Simulation summary

Q: What does hybrid DFT (HSE06) give for an O vacancy near the SiO2/4H-SiC interface on the polar basal-plane faces (5.2 Å into the amorphous SiO2 from interface 1, the Si face, (0001), of 4H-SiC against SiO2, total charge 0, reaction: Si-Si + HF → Si-F + H-Si) (remark: one path at one site in one model; not checked against measurements)?
A: The forward reaction barrier is 1.54 eV, the reverse activation energy is 3.83 eV and the energy of reaction (final minus initial state) is -2.28 eV.